DFT results

crystal	case	theory	remark	energy relative to the polar orthorhombic Pca2_1 phase [meV per formula unit]
antipolar orthorhombic (Pbca) ZrO2 co-doped with 3.12 cat.% Ca and 6.25 cat.% Ta	zero external stress, random alloy modelled by one Zr29Ta2CaO64 SQS	r2SCAN	not checked against measurements	-10.3
monoclinic HfO2 of space group P21/c doped with La at a 3.12% cation-site fraction and F at a 1.56% anion-site fraction	zero external stress, random alloy modelled by one Hf31LaO63F SQS	HSE06 on r2SCAN+rVV10 geometries	not checked against measurements	-60.6
tetragonal (P42/nmc) phase of Hf0.5Zr0.5O2 doped with Er on 12.5% of cation sites, with 3.12% of the O sites vacant for charge compensation	zero external stress, random alloy modelled by one Hf14Zr14Er4O62 SQS	LDA	the same calculation in r2SCAN+rVV10 missed its lab check	-29.1
Ga/Ta co-substituted Hf0.5Zr0.5O2 (monoclinic, P21/c) with cation fractions of 12.5% and 12.5%, respectively	zero external stress, random alloy modelled by one Hf12Zr12Ga4Ta4O64 SQS	HSE06 on r2SCAN+rVV10 geometries	not checked against measurements	-65.1
Y/Nb co-doped tetragonal HfO2 (P42/nmc) with 3.12% Y and 3.12% Nb on the cation sites	zero external stress, random alloy modelled by one Hf30YNbO64 SQS	LDA	the same calculation in r2SCAN+rVV10 missed its lab check	57.6
Ta/N co-substituted tetragonal HfO2 of space group P42/nmc, with Ta on 3.12% of cation sites and N on 1.56% of anion sites	zero external stress, random alloy modelled by one Hf31TaO63N SQS	HSE06 on r2SCAN+rVV10 geometries	the same calculation in r2SCAN+rVV10 missed its lab check; the tetragonal cell is distorted, and is tetragonal only on average	69.9
tetragonal (P42/nmc) phase of HfO2 doped with Y on 6.25% of cation sites, with 1.56% of the O sites vacant for charge compensation	zero external stress, random alloy modelled by one Hf30Y2O63 SQS	r2SCAN+rVV10	this method missed its lab check	40.8
tetragonal ZrO2 (P42/nmc) whose cation sites are 12.5% Y and 6.25% Ti and whose O sites are 3.12% vacant for charge compensation	zero external stress, random alloy modelled by one Zr26Y4Ti2O62 SQS	r2SCAN+rVV10	this method missed its lab check; the polar phase is strongly distorted	-29.9
antipolar orthorhombic (Pbca) Hf0.5Zr0.5O2 with Al on 6.25% of the cation sites, Ge on 3.12% of the cation sites and compensating vacancies on 1.56% of the O sites	stress-free, one quasi-random Zr15Hf14Al2GeO63 cell	r2SCAN	not checked against measurements	18.9
monoclinic (P21/c) ZrO2 with Ga on 6.25% of the cation sites, Sc on 6.25% of the cation sites and compensating vacancies on 3.12% of the O sites	stress-free, one quasi-random Zr28Ga2Sc2O62 cell	r2SCAN	not checked against measurements; the polar phase is strongly distorted	-42.2
monoclinic (P21/c) HfO2 with Al on 6.25% of the cation sites, Ce on 3.12% of the cation sites and compensating vacancies on 1.56% of the O sites	stress-free, one quasi-random Hf29Al2CeO63 cell	HSE06 on r2SCAN+rVV10 geometries	not checked against measurements	-59.3
La/Ta co-doped tetragonal HfO2 (P42/nmc) with 6.25% La and 6.25% Ta on the cation sites	zero external stress, random alloy modelled by one Hf28La2Ta2O64 SQS	r2SCAN+rVV10	this method missed its lab check; the tetragonal cell is distorted, and is tetragonal only on average	42.9
antipolar orthorhombic ZrO2 (space group Pbca) in which yttrium substitutes for 6.25% of the cations and fluorine for 3.12% of the anions	zero external stress, random alloy modelled by one Zr30Y2O62F2 SQS	HSE06 on r2SCAN+rVV10 geometries	not checked against measurements	-5.0
P21/c ZrO2 with 6.25% of the cations replaced by Pb, charge-balanced by O vacancies at 3.12% site concentration	zero external stress, random alloy modelled by one Zr30Pb2O62 SQS	LDA	not checked against measurements	-5.6
titanium-doped HfO2, antipolar orthorhombic phase (Pbca), dopant concentration 3.12% of cation sites	zero external stress, random alloy modelled by one Hf31TiO64 SQS	LDA	not checked against measurements	-18.1
vacancy-compensated Dy-doped ZrO2 in the antipolar Pbca structure, 6.25% Dy on cation sites, 1.56% V_O on O sites	zero external stress, random alloy modelled by one Zr30Dy2O63 SQS	r2SCAN+rVV10	not checked against measurements	-8.8